vitreous GeSe, reaction Ge-Ge + HCl → Ge-Cl + H-Ge of one molecule with one Ge-Ge bond, at one 2.5 Å bond picked as typical, with the attacked Ge bonded to 3 Se and 1 Ge, and the leaving Ge to 4 Ge at angles of 82°, 107° and 112° to the bond, with the molecule beside it, before it reacts
functional: r2SCAN+rVV10
remark: a learned potential made the glass
internuclear distance r(Ge–Ge), attacked atom to leaving atom: 2.51 Å
separation between the Ge under attack and the incoming molecule's Cl: 2.99 Å
d(Cl_molecule–H_transferred): 1.34 Å
d(Ge_leaving–H_transferred): 4.01 Å